First-principles data

TASK predicts that Mg substituting for Al near the a-Al2O3/a-InGaZnO4 interface (0.5 Å into the amorphous Al2O3 from interface 2, at a site bonded to 4 O) (remark: one site in one model; one charge is only metastable; the glass itself may hold the carrier; involves a charge at which the stack's own anions bond to each other; not converged with the cell's size; the same calculation in HSE06 missed its lab check) has a transition level above valence band of amorphous InGaZnO4 (+1/0) of -0.11 eV. TASK gives an O vacancy with added NH near the interface of amorphous SiO2 on amorphous InGaZnO4 (model 2) (1.3 Å into the amorphous InGaZnO4 from interface 2) (remark: one site in one model; a metastable level in HSE06; the glass itself may hold the carrier; the passivant doesn't stay bonded at the defect; the defect moves or rebonds away from this site; includes a wider rearrangement of the stack; an unsure charge correction; the same calculation in HSE06 missed its lab check) a transition level above valence band of amorphous InGaZnO4 (+5/+4) of 2.31 eV. HSE06 predicts that defect complex of C_O and H near the interface of amorphous HfO2 on amorphous InGaZnO4 (3.1 Å into the amorphous InGaZnO4 from interface 1) (remark: one site in one model; a metastable level; the glass itself may hold the carrier; the passivant doesn't stay bonded at the defect; includes a wider rearrangement of the stack; its depth differs with its charge; this method missed its lab check) has a transition level above valence band of amorphous InGaZnO4 (+4/+3) of 2.38 eV and a transition level above valence band of amorphous InGaZnO4 (0/-1) of 2.16 eV.